Computed values

LDA run on Lu-doped monoclinic ZrO2 (P21/c) with Lu on 6.25% of cation sites and charge-compensating vacancies on 1.56% of O sites, clamped to the polar phase's (001) plane at -2% biaxial strain, in its own lowest orientation, one quasi-random Zr30Lu2O63 cell (remark: not checked against measurements) finished: ΔE relative to the polar Pca2_1 film = -20.5 meV per formula unit
ωB97X-D3(BJ) run on gas-phase proton-transfer reaction Al(C2H5)Cl2 + HCl → AlCl3 + C2H6 finished: Al–C bond distance (reacting bond, first reactant) = 1.93 angstrom, MBO(Al–C) for the reacting bond in the first reactant = 1.09, Al partial charge in the first reactant (Hirshfeld scheme) = 0.55 e, length of the hydrogen–chlorine bond that reacts in the second reactant = 1.28 angstrom, Mayer's bond order for the reacting hydrogen-chlorine bond in the second-listed reactant = 0.99
ωB97M-V/SMD//B3LYP-D4 run on the aqueous oxidation of the Si-Ge bond of Si(GeH3)(OH)2-GeH3 (a cluster model of SiGe) by HO2⁻, 6 further explicit waters, etchant at 1 mol/L, multistep oxidation (remark: this method missed its lab check; ωB97M-V's barriers for Ge and SiGe are far above those from measured etch rates) finished: activation free energy at 25 °C (largest rise from the reactants or any earlier minimum) = 38.6 kJ/mol, common logarithm of the transition-state theory (TST) rate per bond per second in 1 molar etchant at 25 °C = 6.0, log_10 of the second-order transition-state theory rate constant per bond in M⁻¹ s⁻¹ (25 °C, dilute limit) = 9.0
r2SCAN ΔSCF run on CuAu-type InGaAs2, complex of a substitutional sulfur impurity at the arsenic site and a substitutional zinc impurity at the gallium site (S_As–Zn_Ga), In and Ga in alternate (001) planes (the real alloy is mostly random), charge 0, atom: As with 1 Ga at 2.46 Å, 1 Zn at 2.46 Å and 2 In at 2.60 Å, 2.5 Å from the defect (remark: such values missed their lab check; one k-point can split like atoms by about 0.3 eV) finished: As 3d core-electron binding energy shift (ΔCEBE) relative to the pristine lattice = -0.25 eV, initial-state term of ΔEB(As 3d) (defective minus perfect crystal) = -0.28 eV, core-hole screening component of the arsenic 3d XPS chemical shift vs. the defect-free crystal = 0.03 eV
PBEsol ΔSCF on r2SCAN+rVV10 geometries run on bare Mo(110), surface Mo atom (bonded to 10 Mo, and to 4 C of the adsorbate; 0.2 Å above the adsorbate-free surface's top heavy atom) beside intact adsorbed CpH, coverage 0.89 per nm² (remark: its lab check passed, but had no case like this) finished: Mo 3d5/2 core-level binding energy (CLBE, Fermi-level reference, aligned to one measured peak) = 228.00 eV, ΔEB(Mo 3d5/2) relative to the substrate line = 0.10 eV
HSE06 run on O_i at the a-SiO2/a-InGaZnO4 interface (model no. 2), 5.2 Å into the amorphous InGaZnO4 from interface 2, bonded to 1 O at charge +2, bonded to 1 Si + 2 Zn at charge -2 (remark: one site in one model; its depth differs with its charge; this method missed its lab check) finished: 17O isotropic hyperfine interaction at the main spin-bearing atom, charge state +2 = -44.1 MHz
ωB97X-D3(BJ) run on gaseous YCl2(OtBu), name: (tert-butoxo)dichloroyttrium finished: net Hirshfeld charge on the Y atom = 0.89 e, Hirshfeld charge per Cl atom = -0.33 e, total Hirshfeld charge of the OC(CH₃)₃ fragment = -0.23 e
HSE06 on r2SCAN geometries run on amorphous In-Ga-Zn oxide (In:Ga:Zn = 3:2:1), In atom (bonded to 6 O at 2.11 to 2.28 Å) (the higher in coupling of 2 such), defect-free, quenched sample 5 (remark: such values missed their lab check, which had only other elements; a learned potential made the glass) finished: ¹¹⁵In nuclear quadrupole coupling constant (C_Q) = 182 MHz